Simulation summary

Zr2CoS4 [Cm] / PBEsol+DMFT / largest long-lived d-shell local moment in the paramagnetic state 0.633 μB / largest instantaneous d-shell moment m$_{inst}$ 1.520 μB / quasiparticle mass renormalization 1.756
In4Bi [C2/m], (010) surface, 9.4 Å film / r2SCAN meta-GGA / DOS near E$_{F}$ (about ±0.2 eV) 0.488 states/eV per atom
Ga$_{2}$WTi$_{2}$ [P4/mbm, No. 127] / TM / theoretical VBM–CBM gap 0.00 eV
C15 Laves phase V$_{2}$Ta, substitutional Mn on the Ta site, 1 in 8 / optB88-vdW (remark: doubtful: it includes the strain energy of another functional's geometry) / substitution energy E$_{sub}$ 0.90 eV
Au$_{2}$Cs$_{3}$Br(1 0 1) surface [P4/mmm, No. 123], 8.0 Å film / MS1 / ionization energy 2.86 eV
SnPb$_{2}$STe$_{2}$(11$\bar{2}$0) surface [P3m1, No. 156], 4.4 Å film / MS1 / theoretical minimum direct band gap 1.560 eV
cubic MoBaO$_{3}$, substitutional Cs on the Ba site, 1 in 8 / GGA-PBEsol / DOS near E$_{F}$ (about ±0.4 eV) 0.357 states/eV per atom
NiCoHf$_{2}$Si$_{4}$ [Pm, No. 6] / HSE06 hybrid DFT / atomic volume 13.8 Å³/atom
Cd7HgSe8 [P3m1], neutral Se vacancy (site 6 of 8), 48-atom cell / HSE03 / theoretical maximum gap around the Fermi energy 1.073 eV / theoretical energy of the lowest unoccupied state relative to the highest occupied state 1.073 eV
KTlCl2 [Fm-3m], (110) surface, 8.0 Å film / r2SCAN meta-GGA / electron affinity χ 2.07 eV
CaBaSb(1 0 0) surface [P4/nmm, No. 129], 9.9 Å film / vdW-DF3-opt1 / γ$_{surf}$ 0.56 J/m^2
ZnCdGe$_{2}$As$_{4}$ [I$\bar{4}$, No. 82] / r2SCAN meta-GGA / E$_{f}$ -0.18 eV atom⁻¹
ZrV$_{2}$MnO$_{6}$ [R3, No. 146] / HISS / theoretical energy of the lowest unoccupied state relative to the highest occupied state 3.571 eV / largest local magnetic moment (spin contribution) 4.374 μB
Cd4Se3Te [R3m], Br substituting for Se (site 3 of 3), 1 in 12 / MS-B86bl (remark: doubtful: it includes the strain energy of another functional's geometry) / substitution energy E$_{sub}$ 0.69 eV
Ga$_{3}$PdPt$_{2}$Mg$_{3}$(10$\bar{1}$0) surface [P$\bar{6}$2m, No. 189], 18.1 Å film / optPBE-vdW / work function 4.08 eV
Mo$_{3}$Si$_{4}$ [I4/mmm, No. 139], neutral Mo-on-Si antisite defect (10-fold site), 35-atom cell, Mo-rich / r2SCAN meta-GGA / ΔE$_{f}$ 1.96 eV
Ga$_{2}$SiS [I$\bar{4}$2d, No. 122] / HISS / theoretical maximum gap around the Fermi energy 2.320 eV / theoretical energy of the lowest unoccupied state relative to the highest occupied state 2.320 eV
Bi$_{2}$La$_{3}$S(11$\bar{2}$0) surface [P$\bar{3}$m1, No. 164], 4.5 Å film / GGA-PBEsol / γ$_{surf}$ 0.84 J/m^2
NbCu2 [I4/mmm], (100) surface, 4.1 Å film / vdW-DF3-opt2 / theoretical VBM–CBM gap 0.00 eV
GaIn$_{2}$Ag$_{3}$Se$_{6}$ [C2, No. 5], substitutional Zn on the In site (site 1 of 3), 1 in 4 / HSE06 hybrid DFT / theoretical energy of the lowest unoccupied state relative to the highest occupied state 0.000 eV
AgPd$_{2}$Sb, film with its surfaces parallel to the (110) planes, about 9 Å thick (on the ordered crystal's own axes), with Cu for the outermost Ag / BLYP (remark: doubtful) / DOS near E$_{F}$ (about ±0.2 eV) 0.502 states/eV per atom
Sc$_{4}$MgC$_{2}$S [P$\bar{6}$m2, No. 187] / PET-OMat-S (machine-learned potential) / c$_{44}$ 17.16 GPa / Poisson's ratio (Hill) 0.279 / longitudinal sound velocity v$_{l}$ (polycrystalline) 6.327 km/s / speed of sound (shear waves, polycrystal) 3.504 km/s / θ$_{D}$ from elastic constants 446.5 K
Sn$_{2}$Ru$_{3}$Sc(10$\bar{1}$0) surface [P$\bar{3}$m1, No. 164], 7.8 Å film / HSE06 hybrid DFT / theoretical VBM–CBM gap 0.00 eV
orthorhombic WP(0 1 0) surface, 9.7 Å film / r2SCAN meta-GGA / work function 4.51 eV
Pb$_{5}$Se$_{4}$Te(1 0 0) surface [I4/mmm, No. 139], 8.7 Å film / HSE06 hybrid DFT / theoretical minimum direct band gap 1.495 eV
AgWHf [P4/nmm, No. 129] / BEEF-vdW / DOS near E$_{F}$ (about ±0.4 eV) 0.475 states/eV per atom
CsCl-type AlRu, substitutional Re on the Ru site, 1 in 16 / GGA-PBEsol / DOS near E$_{F}$ (about ±0.4 eV) 0.724 states/eV per atom
BiPbO$_{2}$F [P2$_{1}$/m, No. 11] / HSE06 hybrid DFT / atomic volume 18.4 Å³/atom
Mg$_{3}$BN$_{3}$ [P4/mmm, No. 123], substitutional Hg on the B site, 1 in 8 / r2SCAN meta-GGA / lattice parameter a 3.079 Å / c-axis lattice parameter 8.061 Å / mean dopant–neighbour distance over the 2 closest atoms 1.974 Å / atomic volume change ΔΩ/Ω$_{0}$ 2.361 %
GaZn$_{3}$Sr [I4mm, No. 107], neutral Sr vacancy, 25-atom cell, from the pure elements / r2SCAN+SOC (remark: doubtful: it includes the strain energy of another functional's geometry) / ΔE$_{f}$ 3.30 eV
CsI$_{2}$F [P4/mmm, No. 123] / HSE06 hybrid DFT / theoretical VBM–CBM gap 2.36 eV
CuAgGe2P2S2 [Pm] / HSE06 hybrid DFT (remark: doubtful) / theoretical VBM–CBM gap 0.38 eV